| Crystal | Symmetry | Case | Method | Remark | Result |
|---|---|---|---|---|---|
| ordered Sc0.2In0.4Ga0.4N | R3m | - | r²SCAN+D3(BJ) | - | V/N 13.5 A^3/atom |
| Au2 Cu3 Sn1 | C2/m | (010)-plane biaxial strain: -2% | DFT (PBEsol) | without LO-TO splitting | top zone-centre optical mode 193 cm^-1 |